First-principles data

crystal & system & theory & remark & result \\
\hline
amorphous Si$_{2}$N$_{2}$O functionalized with NH$_{2}$ at 1.7/nm², OH at 3.4/nm² and NH at 3.4/nm² & reaction N-H* + SiH3Me → N-SiH2Me* + H2 (SiH3Me = methylsilane), 1.18 nm² cell & r²SCAN+rVV10 & its edge-sharing tetrahedra may be unusually reactive; one patch of a glass that a learned potential made; the slab has a lower form & length of the new Si-N bond in the product 1.73 Å \\
beta-Si$_{3}$N$_{4}$ (0001) surface bearing 6.0 NH$_{2}$ and 6.0 NH per nm² & etch step (*N)2SiF2 + NH3(g) → (*N)SiF2(NH2) + *NH (NH3 breaking the Si-N back bond; once the site has reacted with 1 HF; the site also has a dative bond to *NH2), 1.50 nm² cell & r²SCAN+rVV10 & other bonds change too & length of the new Si-N bond in the product 1.69 Å; length of the new N-H bond in the product 1.01 Å \\
methylated amorphous SiO2 (a model of SiOCH), with 2.8 Si-CH3 and 1.4 OH per nm² & reaction OH* + triazole → C2H2N3* + H2O (triazole = 1,2,4-triazole), 1.45 nm² cell & r²SCAN+rVV10 & one patch of a glass that a learned potential made; the slab may have a lower form & length of the new Si-N bond in the product 1.75 Å \\